First-principles data

| Crystal | Case | Method | Remark | Result |
|---|---|---|---|---|
| Cu at the (11-21)[1-100] symmetric tilt grain boundary in hcp Ru | substitutional (Ru replaced), solute loading 4.77 atoms per nm² | LAK + Landauer transport | the same calculation in r2SCAN missed its lab check on pure metals' clean boundaries; may not be converged | specific resistance added to the clean boundary's 0.181 fΩ m²; specific resistance 0.579 fΩ m²; mean electron reflection probability 47.7 %; Landauer conductance per area 0.8237 ×10¹⁵ S/m² |
| S substituting for Sc at the Σ3 (112)[1-10] symmetric tilt grain boundary in L12 Al3Sc | 0.61 solute atoms per nm² | PBEsol + Landauer transport | the same calculation in r2SCAN missed its lab check on pure metals' clean boundaries; may not be converged | specific resistance added to the clean boundary's 0.050 fΩ m²; specific resistance 1.79 fΩ m²; mean electron reflection probability 50.3 %; Landauer conductance per area 0.2809 ×10¹⁵ S/m² |
| O at the asymmetric 61.9° grain boundary (1 -5 5)/(-7 -1 1) (Σ17) in bcc Mo | lowest-energy configuration found, 2.82 solute atoms/nm² | LAK + Landauer transport | the same calculation in r2SCAN missed its lab check on pure metals' clean boundaries; the solute changed the boundary's structure; a lower structure may exist | specific resistance added to the clean boundary's 0.199 fΩ m²; specific resistance 1.22 fΩ m²; mean electron reflection probability (incident from the (1 -5 5) grain) 57.5 %; mean electron reflection probability (incident from the (-7 -1 1) grain) 60.0 %; Landauer conductance per area 0.4801 ×10¹⁵ S/m² |
| Σ3 (112)[1-10] symmetric tilt grain boundary of CsCl-structured RuAl with substitutional Mo on Al sites | areal solute density 1.15 atoms/nm² | PBEsol + Landauer transport | the same calculation in r2SCAN missed its lab check on pure metals' clean boundaries; may not be converged | specific resistance added to the clean boundary's 0.069 fΩ m²; specific resistance 0.691 fΩ m²; mean electron reflection probability 48.5 %; Landauer conductance per area 0.7027 ×10¹⁵ S/m² |